{"formula": "rutile magnesium fluoride", "measured": "formation enthalpy = -1124.2 kJ/mol (298 K)", "xc": "DFT-r2SCAN", "E_f [eV per atom]": -3.9}
{"formula": "rhombohedral NaBO2 (sodium metaborate)", "sg": "R-3c", "measured": "formation enthalpy = -2.531 eV/atom (298 K)", "xc": "revTPSS", "E_f [eV per atom]": -2.2}
{"formula": "spinel manganese ferrite", "sg": "Fd-3m", "measured": "formation enthalpy = -1226.3 kJ/mol, or -1.8157 eV/atom (298 K)", "xc": "DFT-HSE06", "E_f [eV per atom]": -1.9}
{"formula": "NaInO2", "sg": "R-3m", "xc": "DFT-r2SCAN", "E_f [eV per atom]": -1.9}